Relaxed structures from a DFT study of CH3CH2CH2CH3 adsorbed on Al/Cu-terminated η2-CuAl(001) (axes b < c < a)

They can include metastable forms and reference structures, such as a clean host or a free molecule. Learned potentials proposed many of the starting structures, and made any amorphous part.

A slab (Al60C4Cu55H10), relaxed in rev-vdW-DF2 with the first 80 atoms held:
129
Lattice="11.861 0 0 -5.7262 10.3872 0 0 0 30" pbc="T T F"
Al 3.222 1.439 6
Cu 5.719 1.651 6.026
Al -0.295 3.516 6
Cu 2.202 3.728 6.026
Al 8.048 5.594 6
Cu -1.315 5.806 6.026
Al 4.531 7.671 6
Cu 7.028 7.883 6.026
Al 1.013 9.749 6
Cu 3.511 9.961 6.026
Al 8.217 1.863 6.053
Al 4.699 3.94 6.053
Al 1.182 6.018 6.053
Al -2.335 8.095 6.053
Al 6.008 10.173 6.053
Cu 1.074 1.818 7.314
Cu 9.417 3.895 7.314
Cu 5.9 5.973 7.314
Cu 2.382 8.05 7.314
Cu -1.135 10.128 7.314
Cu 10.333 1.429 7.399
Cu 6.815 3.507 7.399
Cu 3.298 5.584 7.399
Cu -0.219 7.662 7.399
Cu -3.737 9.739 7.399
Al 5.745 1.694 8.638
Al 2.228 3.772 8.638
Al -1.29 5.849 8.638
Al 7.054 7.926 8.638
Al 3.536 10.004 8.638
Al 2.954 0.985 8.86
Al -0.563 3.063 8.86
Al 7.78 5.14 8.86
Al 4.263 7.217 8.86
Al 0.745 9.295 8.86
Al 0.163 0.276 9.083
Al 8.507 2.353 9.083
Al 4.989 4.431 9.083
Al 1.472 6.508 9.083
Al -2.046 8.586 9.083
Cu 7.436 0.541 10.321
Cu 3.919 2.618 10.321
Cu 0.401 4.696 10.321
Cu -3.116 6.773 10.321
Cu 5.227 8.851 10.321
Cu 4.834 0.152 10.406
Cu 1.317 2.229 10.406
Cu -2.201 4.307 10.406
Cu 6.143 6.384 10.406
Cu 2.625 8.462 10.406
Al 9.552 0.107 11.668
Cu 0.189 0.319 11.694
Al 2.686 0.531 11.72
Al 6.035 2.185 11.668
Cu 8.532 2.397 11.694
Al -0.832 2.608 11.72
Al 2.517 4.262 11.668
Cu 5.015 4.474 11.694
Al 7.512 4.686 11.72
Al -1 6.34 11.668
Cu 1.497 6.551 11.694
Al 3.995 6.763 11.72
Al -4.518 8.417 11.668
Cu -2.02 8.629 11.694
Al 0.477 8.841 11.72
Cu 7.404 0.486 12.982
Cu 3.886 2.564 12.982
Cu 0.369 4.641 12.982
Cu -3.148 6.718 12.982
Cu 5.195 8.796 12.982
Cu 4.802 0.097 13.067
Cu 1.284 2.175 13.067
Cu -2.233 4.252 13.067
Cu 6.111 6.33 13.067
Cu 2.593 8.407 13.067
Al 0.214 0.362 14.305
Al 8.557 2.44 14.305
Al 5.04 4.517 14.305
Al 1.523 6.595 14.305
Al -1.995 8.672 14.305
Al 5.784 1.76 14.535
Al 2.268 3.841 14.529
Al -1.251 5.915 14.535
Al 7.092 7.991 14.538
Al 3.575 10.068 14.539
Al 2.986 1.04 14.76
Al -0.531 3.118 14.761
Al 7.814 5.194 14.761
Al 4.295 7.272 14.761
Al 0.776 9.351 14.761
Cu 10.255 1.296 16.076
Cu 6.738 3.372 16.073
Cu 3.218 5.449 16.079
Cu -0.3 7.529 16.075
Cu -3.815 9.606 16.075
Cu 7.699 0.987 16.184
Cu 4.181 3.062 16.18
Cu 0.663 5.14 16.182
Cu -2.853 7.218 16.183
Cu 5.49 9.296 16.186
Al 0.592 1.001 17.129
Al 8.936 3.081 17.125
Al 5.423 5.162 17.109
Al 1.902 7.244 17.11
Al -1.616 9.313 17.125
Cu 3.052 1.149 17.27
Al 5.521 1.319 17.316
Cu -0.467 3.227 17.271
Al 2.002 3.389 17.304
Cu 7.879 5.305 17.269
Al -1.511 5.472 17.317
Cu 4.361 7.383 17.271
Al 6.833 7.55 17.32
Cu 0.842 9.463 17.269
Al 3.313 9.629 17.32
H 2.825 4.26 19.613
H 1.252 6.247 19.672
H 5.337 4.538 19.899
H 3.76 6.555 19.965
H 4.765 2.962 20.493
C 3.268 4.552 20.591
C 1.701 6.554 20.634
C 4.704 4.048 20.661
C 3.142 6.065 20.743
H 1.631 7.65 20.702
H 2.649 4.045 21.352
H 1.069 6.122 21.427
H 5.156 4.268 21.64
H 3.574 6.374 21.712

A slab (Al60C4Cu55H10), relaxed in rev-vdW-DF2 with the first 80 atoms held:
129
Lattice="11.861 0 0 -5.7262 10.3872 0 0 0 30" pbc="T T F"
Al 3.222 1.439 6
Cu 5.719 1.651 6.026
Al -0.295 3.516 6
Cu 2.202 3.728 6.026
Al 8.048 5.594 6
Cu -1.315 5.806 6.026
Al 4.531 7.671 6
Cu 7.028 7.883 6.026
Al 1.013 9.749 6
Cu 3.511 9.961 6.026
Al 8.217 1.863 6.053
Al 4.699 3.94 6.053
Al 1.182 6.018 6.053
Al -2.335 8.095 6.053
Al 6.008 10.173 6.053
Cu 1.074 1.818 7.314
Cu 9.417 3.895 7.314
Cu 5.9 5.973 7.314
Cu 2.382 8.05 7.314
Cu -1.135 10.128 7.314
Cu 10.333 1.429 7.399
Cu 6.815 3.507 7.399
Cu 3.298 5.584 7.399
Cu -0.219 7.662 7.399
Cu -3.737 9.739 7.399
Al 5.745 1.694 8.638
Al 2.228 3.772 8.638
Al -1.29 5.849 8.638
Al 7.054 7.926 8.638
Al 3.536 10.004 8.638
Al 2.954 0.985 8.86
Al -0.563 3.063 8.86
Al 7.78 5.14 8.86
Al 4.263 7.217 8.86
Al 0.745 9.295 8.86
Al 0.163 0.276 9.083
Al 8.507 2.353 9.083
Al 4.989 4.431 9.083
Al 1.472 6.508 9.083
Al -2.046 8.586 9.083
Cu 7.436 0.541 10.321
Cu 3.919 2.618 10.321
Cu 0.401 4.696 10.321
Cu -3.116 6.773 10.321
Cu 5.227 8.851 10.321
Cu 4.834 0.152 10.406
Cu 1.317 2.229 10.406
Cu -2.201 4.307 10.406
Cu 6.143 6.384 10.406
Cu 2.625 8.462 10.406
Al 9.552 0.107 11.668
Cu 0.189 0.319 11.694
Al 2.686 0.531 11.72
Al 6.035 2.185 11.668
Cu 8.532 2.397 11.694
Al -0.832 2.608 11.72
Al 2.517 4.262 11.668
Cu 5.015 4.474 11.694
Al 7.512 4.686 11.72
Al -1 6.34 11.668
Cu 1.497 6.551 11.694
Al 3.995 6.763 11.72
Al -4.518 8.417 11.668
Cu -2.02 8.629 11.694
Al 0.477 8.841 11.72
Cu 7.404 0.486 12.982
Cu 3.886 2.564 12.982
Cu 0.369 4.641 12.982
Cu -3.148 6.718 12.982
Cu 5.195 8.796 12.982
Cu 4.802 0.097 13.067
Cu 1.284 2.175 13.067
Cu -2.233 4.252 13.067
Cu 6.111 6.33 13.067
Cu 2.593 8.407 13.067
Al 0.214 0.362 14.305
Al 8.557 2.44 14.305
Al 5.04 4.517 14.305
Al 1.523 6.595 14.305
Al -1.995 8.672 14.305
Al 5.786 1.764 14.528
Al 2.267 3.837 14.535
Al -1.252 5.914 14.539
Al 7.092 7.991 14.538
Al 3.575 10.069 14.535
Al 2.986 1.039 14.76
Al -0.529 3.116 14.761
Al 7.812 5.194 14.761
Al 4.294 7.273 14.761
Al 0.778 9.35 14.761
Cu 10.256 1.294 16.075
Cu 6.736 3.37 16.079
Cu 3.218 5.451 16.074
Cu -0.298 7.528 16.076
Cu -3.815 9.605 16.076
Cu 7.699 0.984 16.181
Cu 4.181 3.062 16.18
Cu 0.665 5.141 16.184
Cu -2.853 7.218 16.186
Cu 5.49 9.295 16.184
Al 0.592 1.002 17.125
Al 8.943 3.085 17.109
Al 5.419 5.162 17.111
Al 1.902 7.235 17.125
Al -1.618 9.31 17.13
Cu 3.05 1.149 17.269
Al 5.519 1.31 17.302
Cu -0.462 3.228 17.268
Al 2.008 3.393 17.316
Cu 7.878 5.305 17.272
Al -1.51 5.472 17.321
Cu 4.36 7.383 17.269
Al 6.831 7.55 17.32
Cu 0.843 9.458 17.271
Al 3.313 9.627 17.316
H 5.908 2.386 19.602
H 8.409 1.974 19.655
H 4.938 4.717 19.904
H 7.463 4.314 19.97
H 3.833 3.45 20.488
C 8.46 2.507 20.623
C 5.949 2.908 20.584
H 9.452 2.975 20.695
C 7.333 3.529 20.741
C 4.813 3.921 20.66
H 5.804 2.115 21.339
H 8.387 1.737 21.408
H 4.787 4.416 21.643
H 7.395 4.047 21.714

A slab (Al60C4Cu55H10), relaxed in rev-vdW-DF2 with the first 80 atoms held:
129
Lattice="11.861 0 0 -5.7262 10.3872 0 0 0 30" pbc="T T F"
Al 3.222 1.439 6
Cu 5.719 1.651 6.026
Al -0.295 3.516 6
Cu 2.202 3.728 6.026
Al 8.048 5.594 6
Cu -1.315 5.806 6.026
Al 4.531 7.671 6
Cu 7.028 7.883 6.026
Al 1.013 9.749 6
Cu 3.511 9.961 6.026
Al 8.217 1.863 6.053
Al 4.699 3.94 6.053
Al 1.182 6.018 6.053
Al -2.335 8.095 6.053
Al 6.008 10.173 6.053
Cu 1.074 1.818 7.314
Cu 9.417 3.895 7.314
Cu 5.9 5.973 7.314
Cu 2.382 8.05 7.314
Cu -1.135 10.128 7.314
Cu 10.333 1.429 7.399
Cu 6.815 3.507 7.399
Cu 3.298 5.584 7.399
Cu -0.219 7.662 7.399
Cu -3.737 9.739 7.399
Al 5.745 1.694 8.638
Al 2.228 3.772 8.638
Al -1.29 5.849 8.638
Al 7.054 7.926 8.638
Al 3.536 10.004 8.638
Al 2.954 0.985 8.86
Al -0.563 3.063 8.86
Al 7.78 5.14 8.86
Al 4.263 7.217 8.86
Al 0.745 9.295 8.86
Al 0.163 0.276 9.083
Al 8.507 2.353 9.083
Al 4.989 4.431 9.083
Al 1.472 6.508 9.083
Al -2.046 8.586 9.083
Cu 7.436 0.541 10.321
Cu 3.919 2.618 10.321
Cu 0.401 4.696 10.321
Cu -3.116 6.773 10.321
Cu 5.227 8.851 10.321
Cu 4.834 0.152 10.406
Cu 1.317 2.229 10.406
Cu -2.201 4.307 10.406
Cu 6.143 6.384 10.406
Cu 2.625 8.462 10.406
Al 9.552 0.107 11.668
Cu 0.189 0.319 11.694
Al 2.686 0.531 11.72
Al 6.035 2.185 11.668
Cu 8.532 2.397 11.694
Al -0.832 2.608 11.72
Al 2.517 4.262 11.668
Cu 5.015 4.474 11.694
Al 7.512 4.686 11.72
Al -1 6.34 11.668
Cu 1.497 6.551 11.694
Al 3.995 6.763 11.72
Al -4.518 8.417 11.668
Cu -2.02 8.629 11.694
Al 0.477 8.841 11.72
Cu 7.404 0.486 12.982
Cu 3.886 2.564 12.982
Cu 0.369 4.641 12.982
Cu -3.148 6.718 12.982
Cu 5.195 8.796 12.982
Cu 4.802 0.097 13.067
Cu 1.284 2.175 13.067
Cu -2.233 4.252 13.067
Cu 6.111 6.33 13.067
Cu 2.593 8.407 13.067
Al 0.214 0.362 14.305
Al 8.557 2.44 14.305
Al 5.04 4.517 14.305
Al 1.523 6.595 14.305
Al -1.995 8.672 14.305
Al 5.784 1.76 14.535
Al 2.265 3.837 14.538
Al -1.252 5.913 14.539
Al 7.092 7.992 14.535
Al 3.577 10.073 14.529
Al 2.988 1.039 14.761
Al -0.531 3.117 14.762
Al 7.811 5.196 14.76
Al 4.295 7.272 14.761
Al 0.778 9.35 14.761
Cu 10.251 1.294 16.079
Cu 6.734 3.374 16.075
Cu 3.218 5.451 16.076
Cu -0.298 7.529 16.076
Cu -3.816 9.605 16.074
Cu 7.697 0.986 16.181
Cu 4.18 3.063 16.184
Cu 0.663 5.141 16.186
Cu -2.854 7.22 16.184
Cu 5.489 9.295 16.181
Al 0.595 1.006 17.113
Al 8.936 3.089 17.109
Al 5.418 5.158 17.125
Al 1.899 7.234 17.129
Al -1.618 9.313 17.124
Cu 3.051 1.15 17.27
Al 5.522 1.317 17.316
Cu -0.467 3.228 17.273
Al 2.005 3.395 17.32
Cu 7.876 5.309 17.268
Al -1.514 5.474 17.321
Cu 4.359 7.381 17.27
Al 6.828 7.552 17.317
Cu 0.84 9.46 17.27
Al 3.309 9.622 17.304
H 9.751 0.153 19.608
H 8.166 2.13 19.675
H 0.397 0.444 19.913
H -1.19 2.449 19.987
H 5.966 9.244 20.487
C 10.186 0.437 20.591
C 8.608 2.431 20.643
H 8.531 3.526 20.72
C 5.898 10.328 20.665
C 10.051 1.949 20.756
H 3.839 10.307 21.344
H 7.973 1.988 21.427
H 0.208 0.154 21.65
H 10.474 2.25 21.731

A slab (Al60C4Cu55H10), relaxed in rev-vdW-DF2 with the first 80 atoms held:
129
Lattice="11.861 0 0 -5.7262 10.3872 0 0 0 30" pbc="T T F"
Al 3.222 1.439 6
Cu 5.719 1.651 6.026
Al -0.295 3.516 6
Cu 2.202 3.728 6.026
Al 8.048 5.594 6
Cu -1.315 5.806 6.026
Al 4.531 7.671 6
Cu 7.028 7.883 6.026
Al 1.013 9.749 6
Cu 3.511 9.961 6.026
Al 8.217 1.863 6.053
Al 4.699 3.94 6.053
Al 1.182 6.018 6.053
Al -2.335 8.095 6.053
Al 6.008 10.173 6.053
Cu 1.074 1.818 7.314
Cu 9.417 3.895 7.314
Cu 5.9 5.973 7.314
Cu 2.382 8.05 7.314
Cu -1.135 10.128 7.314
Cu 10.333 1.429 7.399
Cu 6.815 3.507 7.399
Cu 3.298 5.584 7.399
Cu -0.219 7.662 7.399
Cu -3.737 9.739 7.399
Al 5.745 1.694 8.638
Al 2.228 3.772 8.638
Al -1.29 5.849 8.638
Al 7.054 7.926 8.638
Al 3.536 10.004 8.638
Al 2.954 0.985 8.86
Al -0.563 3.063 8.86
Al 7.78 5.14 8.86
Al 4.263 7.217 8.86
Al 0.745 9.295 8.86
Al 0.163 0.276 9.083
Al 8.507 2.353 9.083
Al 4.989 4.431 9.083
Al 1.472 6.508 9.083
Al -2.046 8.586 9.083
Cu 7.436 0.541 10.321
Cu 3.919 2.618 10.321
Cu 0.401 4.696 10.321
Cu -3.116 6.773 10.321
Cu 5.227 8.851 10.321
Cu 4.834 0.152 10.406
Cu 1.317 2.229 10.406
Cu -2.201 4.307 10.406
Cu 6.143 6.384 10.406
Cu 2.625 8.462 10.406
Al 9.552 0.107 11.668
Cu 0.189 0.319 11.694
Al 2.686 0.531 11.72
Al 6.035 2.185 11.668
Cu 8.532 2.397 11.694
Al -0.832 2.608 11.72
Al 2.517 4.262 11.668
Cu 5.015 4.474 11.694
Al 7.512 4.686 11.72
Al -1 6.34 11.668
Cu 1.497 6.551 11.694
Al 3.995 6.763 11.72
Al -4.518 8.417 11.668
Cu -2.02 8.629 11.694
Al 0.477 8.841 11.72
Cu 7.404 0.486 12.982
Cu 3.886 2.564 12.982
Cu 0.369 4.641 12.982
Cu -3.148 6.718 12.982
Cu 5.195 8.796 12.982
Cu 4.802 0.097 13.067
Cu 1.284 2.175 13.067
Cu -2.233 4.252 13.067
Cu 6.111 6.33 13.067
Cu 2.593 8.407 13.067
Al 0.214 0.362 14.305
Al 8.557 2.44 14.305
Al 5.04 4.517 14.305
Al 1.523 6.595 14.305
Al -1.995 8.672 14.305
Al 5.783 1.76 14.535
Al 2.269 3.841 14.529
Al -1.251 5.915 14.534
Al 7.092 7.991 14.539
Al 3.575 10.068 14.538
Al 2.986 1.04 14.761
Al -0.531 3.117 14.76
Al 7.814 5.194 14.761
Al 4.295 7.272 14.761
Al 0.776 9.351 14.761
Cu 10.254 1.296 16.075
Cu 6.737 3.372 16.076
Cu 3.218 5.448 16.079
Cu -0.3 7.529 16.073
Cu -3.816 9.607 16.076
Cu 7.698 0.986 16.183
Cu 4.181 3.063 16.182
Cu 0.663 5.14 16.18
Cu -2.853 7.219 16.185
Cu 5.49 9.296 16.186
Al 0.591 1.001 17.129
Al 8.935 3.08 17.125
Al 5.424 5.163 17.112
Al 1.902 7.242 17.109
Al -1.616 9.313 17.125
Cu 3.051 1.149 17.271
Al 5.521 1.318 17.317
Cu -0.468 3.227 17.269
Al 2.001 3.389 17.303
Cu 7.88 5.306 17.269
Al -1.511 5.471 17.315
Cu 4.359 7.383 17.271
Al 6.832 7.55 17.32
Cu 0.842 9.461 17.269
Al 3.313 9.629 17.32
H 2.326 4.492 19.623
H 4.834 4.126 19.675
H 1.308 6.806 19.892
H 3.848 6.453 19.955
H 0.235 5.527 20.505
C 4.879 4.675 20.634
C 2.361 5.03 20.596
H 5.863 5.163 20.695
C 3.735 5.679 20.739
C 1.206 6.021 20.662
H 4.823 3.917 21.431
H 2.235 4.246 21.364
H 1.175 6.532 21.637
H 3.79 6.214 21.704

A slab (Al60C4Cu55H10), relaxed in rev-vdW-DF2 with the first 80 atoms held:
129
Lattice="11.861 0 0 -5.7262 10.3872 0 0 0 30" pbc="T T F"
Al 3.222 1.439 6
Cu 5.719 1.651 6.026
Al -0.295 3.516 6
Cu 2.202 3.728 6.026
Al 8.048 5.594 6
Cu -1.315 5.806 6.026
Al 4.531 7.671 6
Cu 7.028 7.883 6.026
Al 1.013 9.749 6
Cu 3.511 9.961 6.026
Al 8.217 1.863 6.053
Al 4.699 3.94 6.053
Al 1.182 6.018 6.053
Al -2.335 8.095 6.053
Al 6.008 10.173 6.053
Cu 1.074 1.818 7.314
Cu 9.417 3.895 7.314
Cu 5.9 5.973 7.314
Cu 2.382 8.05 7.314
Cu -1.135 10.128 7.314
Cu 10.333 1.429 7.399
Cu 6.815 3.507 7.399
Cu 3.298 5.584 7.399
Cu -0.219 7.662 7.399
Cu -3.737 9.739 7.399
Al 5.745 1.694 8.638
Al 2.228 3.772 8.638
Al -1.29 5.849 8.638
Al 7.054 7.926 8.638
Al 3.536 10.004 8.638
Al 2.954 0.985 8.86
Al -0.563 3.063 8.86
Al 7.78 5.14 8.86
Al 4.263 7.217 8.86
Al 0.745 9.295 8.86
Al 0.163 0.276 9.083
Al 8.507 2.353 9.083
Al 4.989 4.431 9.083
Al 1.472 6.508 9.083
Al -2.046 8.586 9.083
Cu 7.436 0.541 10.321
Cu 3.919 2.618 10.321
Cu 0.401 4.696 10.321
Cu -3.116 6.773 10.321
Cu 5.227 8.851 10.321
Cu 4.834 0.152 10.406
Cu 1.317 2.229 10.406
Cu -2.201 4.307 10.406
Cu 6.143 6.384 10.406
Cu 2.625 8.462 10.406
Al 9.552 0.107 11.668
Cu 0.189 0.319 11.694
Al 2.686 0.531 11.72
Al 6.035 2.185 11.668
Cu 8.532 2.397 11.694
Al -0.832 2.608 11.72
Al 2.517 4.262 11.668
Cu 5.015 4.474 11.694
Al 7.512 4.686 11.72
Al -1 6.34 11.668
Cu 1.497 6.551 11.694
Al 3.995 6.763 11.72
Al -4.518 8.417 11.668
Cu -2.02 8.629 11.694
Al 0.477 8.841 11.72
Cu 7.404 0.486 12.982
Cu 3.886 2.564 12.982
Cu 0.369 4.641 12.982
Cu -3.148 6.718 12.982
Cu 5.195 8.796 12.982
Cu 4.802 0.097 13.067
Cu 1.284 2.175 13.067
Cu -2.233 4.252 13.067
Cu 6.111 6.33 13.067
Cu 2.593 8.407 13.067
Al 0.214 0.362 14.305
Al 8.557 2.44 14.305
Al 5.04 4.517 14.305
Al 1.523 6.595 14.305
Al -1.995 8.672 14.305
Al 5.784 1.759 14.536
Al 2.27 3.844 14.524
Al -1.251 5.915 14.535
Al 7.093 7.993 14.535
Al 3.574 10.068 14.538
Al 2.986 1.039 14.758
Al -0.53 3.118 14.762
Al 7.813 5.194 14.762
Al 4.296 7.271 14.76
Al 0.776 9.35 14.761
Cu 10.254 1.296 16.075
Cu 6.737 3.373 16.075
Cu 3.218 5.449 16.076
Cu -0.299 7.527 16.076
Cu -3.815 9.605 16.075
Cu 7.699 0.985 16.185
Cu 4.184 3.06 16.18
Cu 0.663 5.14 16.182
Cu -2.854 7.217 16.185
Cu 5.49 9.295 16.184
Al 0.59 0.999 17.129
Al 8.936 3.08 17.124
Al 5.416 5.155 17.127
Al 1.903 7.238 17.119
Al -1.616 9.311 17.126
Cu 3.051 1.146 17.267
Al 5.521 1.317 17.319
Cu -0.466 3.226 17.273
Al 2.002 3.386 17.286
Cu 7.876 5.303 17.27
Al -1.514 5.469 17.314
Cu 4.361 7.381 17.269
Al 6.83 7.547 17.315
Cu 0.842 9.46 17.269
Al 3.313 9.626 17.32
H 2.671 4.27 19.669
H 0.876 6.056 19.756
H 2.479 6.715 20.193
H 2.173 1.804 20.29
H 0.353 3.574 20.284
C 1.69 6.011 20.502
C 2.222 4.589 20.636
C 1.154 3.578 21.047
C 1.707 2.165 21.223
H 3.057 4.563 21.359
H 0.916 1.451 21.498
H 1.275 6.373 21.456
H 2.477 2.135 22.009
H 0.68 3.915 21.985
